DFT results

| crystal | symmetry | system | theory | remark | result |
|---|---|---|---|---|---|
| Zr4C3N | Pm-3m, No. 221 | - | PBE | - | density of states within about 0.2 eV of the Fermi level 0.196 states/eV per atom |
| CV2 | P-3m1, No. 164 | - | PBE | - | density of states within about 0.2 eV of the Fermi level 0.542 states/eV per atom; mean Fermi velocity 2.100 10⁵ m/s |
| hcp thulium | P6_3/mmc, No. 194 | (0001) in-plane biaxial strain of +1.5% | LDA | doubtful: the result may have an error that comes from the set-up or the analysis | density of states within about 0.2 eV of the Fermi level 10.59 states/eV per atom; mean Fermi velocity 0.346 10⁵ m/s; spin polarisation near the Fermi level -91.10 % |
| ordered CdS0.25Se0.75 | P4/mmm, No. 123 | - | SCAN | doubtful | density of states within about 0.2 eV of the Fermi level 0.058 states/eV per atom |